| Compound | Symmetry | System | Method | Remark | Semilocal electron affinity [eV] | Semilocal ionisation energy [eV] |
|---|---|---|---|---|---|---|
| Bi2TiO5(310) surface | Cmc2_1 | - | r2SCAN+rVV10 | - | 4.05 | 7.15 |
| Mg2CdSe3(010) surface | Cc | - | r2SCAN+rVV10 | - | 4.04 | 6.50 |
| perovskite BiInO3(110) surface | Pna2_1 | - | r²SCAN | about 0.7 eV more on a face of like energy; a learned potential puts a cut that couldn't be used 0.13 J/m² lower | 2.19 | 5.65 |
| wurtzite-stannite Cu2HgSiS4(010) surface | - | - | r2SCAN+rVV10 | - | 4.47 | 5.23 |
| NaScTiO4(010) surface | Pmc2_1 | - | r2SCAN+rVV10 | the crystal distorts in a learned potential | 3.97 | 7.02 |
| BaCu2GeS4(10-12) surface | P3_121 | - | r2SCAN+rVV10 | - | 3.41 | 4.93 |
| ZnMnGeO4 | Pnma | (100) surface | r2SCAN+U+rVV10 | about 1.2 eV more on a face of like energy | 2.93 | 4.60 |
| BeCdGe2As4(100) surface | I-4 | - | r²SCAN | - | 4.28 | 4.92 |